First-principles data

Calculations on SiBiSe3 [P-31m] with r2SCAN+D3(BJ) (remark: without LO-TO splitting) yield a highest-frequency Γ mode without LO–TO splitting of 544 cm⁻¹.
Calculations on Zn3K6O [C2/m] with rev-vdW-DF2 (remark: doubtful: it includes the strain energy of another functional's geometry) yield a ΔEf of -0.29 eV/atom.
With DFT-PBEsol, we obtain for Hf2AlC [R-3m] a volume per atom of 16.3 Å^3/atom.
Calculations on PtIr [P4/nmm] with PET-OMat-S (machine-learned potential) yield a volume per atom of 15.1 Å^3/atom.
Calculations on TiAs [P-6m2] with HISS (remark: without LO-TO splitting) yield a highest-frequency Γ mode without LO–TO splitting of 256 cm⁻¹.
With DFT-HSE06, we obtain for AlBAs2 [P-4m2] (-1.5% biaxial strain in the (001) plane) a calculated minimum direct band gap of 1.226 eV, an E_strained − E_unstrained of 4.912 meV/atom and an average in-plane stress (tensile positive) of -2.989 GPa.
Calculations on YSr2 [R-3m] with DFT-r2SCAN yield a density of 3.182 g cm⁻³, an average nearest-neighbour interatomic distance of 3.938 Å, an a-axis length of 3.975 Å, a c of 30.22 Å and an average nearest-neighbor distance at the 12-coordinate Y site of 3.957 Å.
With DFT (LDA), we obtain for RhZrAs [F-43m] a hole conductivity effective mass (directional harmonic mean) of 0.358 m_0.
Calculations on BiSrBaF [P4/nmm] with DFT-r2SCAN yield a hole conductivity effective mass (directional harmonic mean) of 0.688 m_0.
Calculations on Mg2LaPd2 [Fmmm] with DFT (LDA) yield a volume per atom of 20.3 Å^3/atom.
With OFR2, we obtain for In3BN2As2 [Cm] a calculated energy band gap of 0.00 eV.
With DFT-HSE06, we obtain for K4RbCsTe2H2 [I4/mmm] (-4.5% uniaxial strain along [110], other dimensions held) a calculated minimum direct band gap of 3.119 eV.